Relaxed structures from a DFT study of interstitial O near the interface of amorphous HfO2 on amorphous InGa3Zn2O8

They can include metastable forms and reference structures, such as a clean host or a free molecule. Learned potentials proposed many of the starting structures, and made any amorphous part.

A periodic cell (Ga60Hf80In20O321Zn40, charge +1, net moment 1 μB), relaxed in HSE06:
521
Lattice="11 11 0 -11 11 0 0 0 25.96" pbc="T T T"
O -4.803 8.423 0.032
O 6.25 8.424 0.021
Ga 0.874 4.859 0.141
Ga 0.871 15.853 0.165
O 0.641 1.344 0.388
O 0.646 12.341 0.414
Ga 1.787 9.404 0.545
Ga -9.199 9.381 0.567
O -6.789 10.963 0.644
O 4.298 10.993 0.662
O 4.497 16.738 0.746
O 4.479 5.851 0.788
Zn -6.49 12.877 0.766
O -0.712 5.864 0.889
O 0.388 8.196 0.866
O -7.58 8.451 0.909
O 3.395 8.486 0.914
O -0.723 16.878 0.942
O 0.45 19.145 0.86
Zn 4.776 12.891 0.997
In -1.243 2.457 1.097
In -1.206 13.428 1.141
O -3.172 9.803 1.272
O 7.729 9.992 1.283
O 1.794 5.541 1.644
O -3.832 5.842 1.701
Zn -3.543 11.62 1.685
Zn 7.308 11.87 1.687
O 1.817 16.522 1.654
O -3.77 16.895 1.692
Zn -3.922 7.922 1.77
Zn 7.082 8.042 1.78
In -1.12 9.709 1.821
In 9.801 9.816 1.821
O -9.938 10.393 1.964
O 1.098 10.389 1.98
Ga -6.508 9.752 2.074
Ga 4.493 9.792 2.094
Ga -9.62 12.302 2.146
O 6.229 13.619 2.146
O -5.233 13.939 2.137
Zn 5.682 15.566 2.073
Ga 0.432 6.774 2.239
Ga 1.432 12.287 2.157
O -7.872 13.048 2.17
O 3.177 13.012 2.208
Zn -5.362 16.015 2.23
Ga 0.538 17.809 2.251
O 0.583 3.033 2.4
O -1.96 7.697 2.402
O 0.638 14.018 2.412
O -2.005 18.813 2.364
In 3.368 6.84 2.478
O -1.579 11.796 2.489
O 9.376 11.864 2.47
O -4.101 13.411 2.458
Ga -2.061 16.703 2.529
In 3.473 17.748 2.469
O -2.1 3.732 2.551
Ga -2.138 5.617 2.57
O -1.891 14.819 2.614
Zn 2.583 3.874 2.704
Zn 2.599 14.828 2.719
O -5.785 8.067 2.865
O 5.197 8.081 2.865
O -5.203 11.046 2.905
O 5.779 11.055 2.979
O 1.638 7.853 3.142
O 1.757 18.877 3.122
O 4.135 4.985 3.416
O 4.197 15.884 3.382
O -0.423 5.769 3.541
O 3.366 10.144 3.515
O -7.634 10.166 3.477
Zn 7.554 13.878 3.632
O -0.377 16.887 3.571
Ga -9.475 9.665 3.737
Zn -6.997 12 3.685
Zn 4.069 12.008 3.728
Ga 1.532 9.648 3.755
Ga 0.1 15.107 3.836
Ga 0.13 4.057 3.897
O -0.68 9.579 3.977
O -0.693 20.649 3.973
O -9.81 11.77 4.096
O 1.18 11.753 4.113
Zn -2.812 13.986 4.118
O -2.826 6.028 4.333
O -2.807 17.074 4.308
Ga -4.261 10.678 4.426
In -1.967 7.934 4.526
Ga 6.752 10.668 4.467
In -0.88 11.654 4.531
In 10.096 11.787 4.513
In -1.941 18.981 4.509
O 1.861 4.255 4.588
O 1.829 15.259 4.582
Ga -5.549 7.892 4.714
Ga 5.421 7.933 4.719
O -3.903 8.912 4.66
O 7.088 8.901 4.675
O 3.403 6.934 4.915
O 8.03 11.973 4.941
O 3.451 17.872 4.889
O -0.772 2.955 5.05
O -2.934 11.946 4.974
O -0.882 14.01 5.014
O -4.334 14.624 5.064
O 6.596 14.563 5.104
Ga 3.385 5.095 5.2
Ga 3.401 16.033 5.17
O -7.286 12.985 5.25
O 3.686 12.963 5.293
Ga -3.806 5.186 5.586
O 1.604 9.325 5.613
Ga -3.809 16.268 5.578
O 1.611 20.292 5.581
O -5.097 6.462 5.728
O 5.855 6.48 5.713
O -5.141 11.241 5.932
O 5.872 11.251 5.972
In 1.919 12.239 6.041
In -9.076 12.308 6.019
Zn -5.89 13.943 6.118
Ga 2.75 19.009 6.12
Ga 2.749 8.058 6.176
Zn 5.061 13.915 6.188
O -6.44 8.697 6.316
O 4.565 8.72 6.346
O -1.282 7.899 6.474
O -1.272 18.922 6.465
O -0.19 0.339 6.567
O -0.193 11.315 6.578
Zn 0.019 9.295 6.739
Zn 0.025 20.334 6.697
Ga -0.565 3.408 6.814
O 4.077 4.536 6.827
Ga -3.584 12.048 6.789
Ga 7.451 12.117 6.766
Ga -0.564 14.414 6.803
O 4.054 15.534 6.837
Ga -6.272 10.384 7.081
Ga 4.747 10.404 7.118
O 1.052 2.668 7.322
O -3.066 5.184 7.295
O -0.47 5.153 7.303
O 1.036 13.645 7.297
O -3.063 16.214 7.283
O -0.466 16.156 7.285
Zn -5.36 7.245 7.425
Zn 5.644 7.266 7.427
O -7.975 11.03 7.37
O 3.029 11.008 7.409
O -4.677 13.322 7.547
O -1.918 2.333 7.584
Ga -1.892 6.611 7.64
O -1.905 13.337 7.582
O 6.317 13.324 7.584
Ga -1.881 17.636 7.629
O 2.025 7.448 7.741
O 2.04 18.432 7.709
O -2.684 10.749 7.791
O 8.303 10.769 7.782
O -3.605 7.646 8.232
O 7.398 7.665 8.22
Ga -1.094 11.66 8.207
Ga 9.908 11.65 8.2
Zn 0.906 5.903 8.308
Zn 0.919 16.903 8.277
O -5.208 10.416 8.556
O 5.781 10.406 8.612
In -3.322 3.608 8.699
O 0.409 9.806 8.685
In -3.316 14.611 8.671
O 0.414 20.815 8.666
Ga 4.208 4.674 8.766
Ga 4.191 15.673 8.775
O -6.465 6.668 8.895
O 4.535 6.663 8.889
Ga -3.564 9.412 8.854
Ga 7.448 9.426 8.853
Ga 2.202 10.339 8.923
Ga -8.795 10.359 8.888
Zn 1.773 2.67 9.033
Zn 1.763 13.665 9.014
O 3.755 13.877 9.148
O -0.811 6.898 9.229
Zn -5.541 12.547 9.167
Zn 5.47 12.544 9.194
O -7.229 13.883 9.152
O -0.801 17.903 9.214
Ga 2.845 18.402 9.444
Ga 2.845 7.392 9.47
O -4.99 15.644 9.547
O 2.366 5.466 9.605
O -7.542 9.192 9.563
O 3.456 9.178 9.6
O 5.992 15.64 9.56
O 2.367 16.466 9.591
Ga -0.285 8.693 10.033
O -9.047 11.79 9.968
O 1.937 11.788 9.972
O -1.105 11.995 10.036
O 9.904 11.994 10.031
Ga -0.272 19.7 10.016
O -2.064 9.324 10.128
O 8.947 9.326 10.122
O -3.833 13.062 10.081
O 7.173 13.061 10.109
In -4.69 6.639 10.195
In 6.316 6.644 10.192
O -2.141 15.165 10.437
O -2.146 4.166 10.458
O -4.593 8.843 10.467
O 6.424 8.834 10.477
O 1.333 7.829 10.616
O 1.345 18.835 10.6
Ga -1.457 5.871 10.699
Ga -6.153 9.885 10.685
Ga 4.868 9.89 10.684
Ga -1.449 16.87 10.678
O 1.115 3.156 10.767
O -6.176 11.701 10.754
O 4.815 11.708 10.774
O 1.112 14.157 10.753
Ga -2.706 11.946 11.008
Ga 8.312 11.941 11.017
Zn 0.474 11.45 11.14
Zn -10.514 11.453 11.133
O -2.869 6.865 11.17
In -7.679 12.999 11.206
In 3.303 13.002 11.201
O -2.859 17.86 11.16
Ga 1.839 4.809 11.414
Ga 1.839 15.812 11.399
Zn -3.75 14.485 11.563
Zn 7.254 14.476 11.588
O 3.529 4.017 11.698
O -0.033 5.327 11.704
Ga -3.066 8.819 11.673
Ga 7.95 8.811 11.672
O 3.528 15.022 11.69
O -0.03 16.33 11.689
O 0.094 20.602 11.845
O -5.913 6.667 11.876
O 5.086 6.668 11.87
O 0.083 9.6 11.853
In -0.71 3.147 12.05
In -0.715 14.147 12.034
O -3.327 10.697 12.199
O 7.694 10.689 12.204
O -6.49 9.366 12.39
O 4.532 9.377 12.395
Ga 4.726 5.053 12.531
Ga 1.134 8.033 12.502
O -2.63 13.106 12.493
O 8.38 13.099 12.508
Ga 4.723 16.051 12.533
Ga 1.139 19.036 12.492
O 0.005 1.29 12.823
O 2.105 6.317 12.825
O -0.003 12.295 12.826
O 2.106 17.321 12.817
O -8.169 11.955 12.924
O 2.819 11.955 12.923
O -4.781 15.105 12.977
O 6.221 15.111 12.989
Zn -5.309 8.054 13.19
Zn 5.699 8.055 13.189
O 1.277 3.719 13.349
O 1.279 14.724 13.335
O -0.407 7.407 13.419
O 7.603 8.244 13.358
O -3.406 8.257 13.361
O -0.405 18.411 13.406
Zn -0.609 10.417 13.469
Zn 10.393 10.415 13.463
Zn -7.552 10.221 13.632
Zn 3.452 10.225 13.625
O -1.292 4.198 13.824
O -1.29 15.199 13.808
Hf 0.252 5.519 13.883
Hf 0.251 16.523 13.867
Hf 1.581 1.941 14.108
O 2.112 8.614 14.055
Hf -3.582 11.798 14.086
Hf 7.424 11.796 14.092
Hf 1.576 12.951 14.102
O 2.109 19.614 14.056
O 4.299 5.239 14.374
O 4.295 16.236 14.376
Zn -2.076 7.48 14.52
Zn -2.076 18.469 14.524
Hf 3.184 6.922 14.709
O -2.074 10.677 14.724
O 8.933 10.675 14.726
O -5.261 13.015 14.718
O 5.741 13.019 14.722
Hf 3.179 17.921 14.705
O -6.077 7.929 14.969
O 4.927 7.932 14.967
Hf -5.27 15.005 15.048
O -10.465 10.776 15.057
O 0.525 10.771 15.065
Hf 5.729 15.008 15.056
O -4.87 10.607 15.269
O 6.13 10.61 15.269
O -2.515 13.126 15.33
O 8.488 13.124 15.34
O 1.666 5.679 15.37
O 1.66 16.679 15.36
O -7.705 10.58 15.528
O 3.296 10.579 15.525
O -7.949 13.441 15.502
O 3.043 13.443 15.501
O -3.676 5.04 15.615
O -0.917 5.935 15.629
O -3.677 16.044 15.593
O -0.922 16.939 15.613
O 0.431 2.169 15.771
Hf -1.865 4.08 15.82
O 0.423 13.169 15.765
Hf -1.869 15.083 15.803
O -3.033 7.883 16.15
Hf -1.053 11.836 16.103
Hf 9.955 11.837 16.104
Hf -6.387 11.969 16.116
Hf 4.607 11.972 16.112
Hf -9.426 9.446 16.155
Hf 1.578 9.446 16.154
O -3.039 18.88 16.154
Hf -4.828 8.843 16.421
Hf 6.171 8.849 16.422
O 2.716 7.674 16.598
O 2.713 18.671 16.596
O 0.003 8.097 16.718
O 0 19.095 16.712
O -5.583 14.941 17.038
O 5.406 14.942 17.045
O -0.035 4.098 17.063
Hf 0.682 6.187 17.083
O -0.045 15.101 17.052
Hf 0.675 17.184 17.072
Hf 1.842 2.973 17.157
Hf 1.83 13.97 17.155
O -0.901 10.373 17.503
O 10.113 10.368 17.495
O -5.505 7.173 17.556
O 5.489 7.176 17.55
O -5.036 12.201 17.612
O 5.947 12.192 17.613
O -2.549 4.258 17.738
Hf -1.862 8.477 17.741
O -2.556 15.268 17.719
Hf -1.863 19.48 17.74
Hf -4.148 5.598 17.814
Hf -4.151 16.61 17.802
O -1.457 1.819 17.883
O -6.06 9.704 17.901
O -3.514 9.669 17.896
O 4.946 9.698 17.913
O 7.491 9.68 17.898
O -8.844 10.072 17.898
O 2.157 10.075 17.898
O -1.469 12.828 17.879
O -7.488 12.857 17.888
O 3.495 12.855 17.887
O 2.183 4.814 18.012
O 2.17 15.814 18.005
Hf -7.31 8.064 18.427
Hf 3.692 8.069 18.43
O 1.072 1.761 18.57
O 1.049 12.757 18.565
O -2.752 6.825 18.684
O -2.759 17.835 18.685
Hf -5.71 13.826 18.803
Hf 5.274 13.816 18.8
Hf -0.931 3.631 18.91
O -0.235 5.741 18.922
Hf -0.946 14.64 18.899
O -0.246 16.751 18.91
O 1.666 7.493 18.987
O 1.664 18.5 18.989
Hf -4.59 10.918 19.194
Hf 6.405 10.916 19.207
Hf -0.917 11.419 19.245
Hf 10.075 11.4 19.247
Hf -8.314 11.478 19.309
Hf 2.673 11.481 19.316
O 6.102 15.724 19.441
O -4.92 15.755 19.425
O -0.861 8.402 19.544
O -0.865 19.422 19.546
O 3.843 6.436 19.664
O 3.838 17.424 19.655
O -4.081 13.091 19.814
O 6.911 13.071 19.797
Hf 1.787 5.603 19.917
Hf 1.78 16.611 19.911
O -6.358 11.918 19.985
O 4.625 11.92 19.986
O -7.725 9.398 20.084
O 3.276 9.405 20.085
O -2.636 10.792 20.094
O 8.361 10.788 20.108
O -10.217 10.776 20.18
O 0.778 10.761 20.172
O 0.751 3.873 20.326
O -2.113 4.508 20.305
O 0.73 14.89 20.321
O -2.139 15.512 20.279
O -1.11 2.056 20.445
Hf -1.535 6.493 20.448
O -6.793 14.421 20.441
O 4.184 14.425 20.425
Hf -1.54 17.49 20.443
Hf 0.969 8.75 20.495
O -1.127 13.07 20.458
Hf 0.965 19.757 20.503
O -4.863 9.721 20.889
O 6.142 9.732 20.92
O -8.606 12.563 21.139
O 2.36 12.584 21.135
Hf 4.746 5.316 21.16
Hf 4.732 16.307 21.169
O 0.415 6.773 21.274
O -2.946 7.665 21.325
Hf -3.394 14.255 21.294
Hf 7.576 14.262 21.265
O 0.405 17.779 21.268
O -2.938 18.673 21.334
Hf 0.589 2.244 21.504
Hf 0.564 13.287 21.529
O 2.673 5.58 21.74
O 2.656 16.585 21.737
Hf -6.619 9.02 21.846
Hf -2.916 9.617 21.768
Hf 8.101 9.622 21.796
Hf 4.378 9.043 21.863
O -0.749 9.443 21.915
O -0.733 20.46 21.926
O -4.374 4.904 21.988
O -5.717 7.159 21.993
O 5.287 7.169 22.019
Hf -6.762 12.98 21.987
Hf 4.208 12.997 21.986
O -4.371 15.899 21.991
O 2.293 8.428 22.122
O 2.282 19.423 22.13
O -1.876 5.736 22.541
O -6.735 10.937 22.524
O 4.246 10.96 22.524
O -4.764 13.131 22.531
O 6.218 13.153 22.508
O -1.877 16.703 22.502
O -2.304 2.78 22.893
Hf -3.789 6.673 22.948
O -2.293 13.78 22.937
O -6.765 14.941 22.901
O 4.23 14.958 22.89
Hf -3.775 17.678 22.947
O 0.512 3.429 23.107
Hf 1.648 6.766 23.055
O 0.485 14.457 23.138
Hf 1.626 17.757 23.06
O 0.441 0.917 23.232
O 0.409 11.935 23.237
O -3.919 8.727 23.415
O -2.37 10.742 23.45
O 7.146 8.722 23.463
O 8.666 10.743 23.476
Hf -0.354 10.143 23.701
Hf -0.336 21.137 23.729
Hf -1.295 4.301 23.794
Hf -1.325 15.339 23.851
O 0.391 8.22 23.971
O -6.764 8.874 23.994
O 4.244 8.93 24.018
O 3.173 12.715 24.016
O 0.342 19.198 23.968
O -7.809 12.674 24.054
O 3.103 6.348 24.412
Hf -3.874 13.18 24.419
Hf 7.103 13.235 24.399
O 3.079 17.326 24.41
O 0.304 5.783 24.462
O -5.227 5.962 24.474
O 5.77 5.967 24.498
Hf -7.081 10.799 24.536
O 0.296 16.786 24.505
Hf 3.942 10.872 24.555
Hf 1.288 2.154 24.663
Hf 4.152 4.501 24.746
O 6.096 11.333 24.7
Hf 1.275 13.151 24.679
O -2.566 17.685 24.748
O -2.619 6.814 24.778
O -4.896 11.286 24.755
Hf 4.129 15.464 24.766
O -2.958 4.006 24.96
O -9.089 10.286 24.951
O 1.932 10.351 24.965
O -2.99 14.959 25.003
Hf -3.508 9.847 25.08
Hf 7.497 9.942 25.113
Hf -0.809 7.356 25.34
Hf -6.41 7.428 25.366
Hf 4.608 7.478 25.375
O -1.402 9.42 25.405
O -5.576 14.007 25.415
O 5.431 14.019 25.411
Hf -0.814 18.363 25.384
O -0.315 3.495 25.508
O 2.349 3.815 25.465
O -0.331 14.496 25.544
O 2.324 14.805 25.472
O -1.404 20.423 25.478
Zn -3.758 5.525 25.787
Zn -3.77 16.506 25.792
O 8.228 12.38 25.891
O -2.763 12.372 25.956
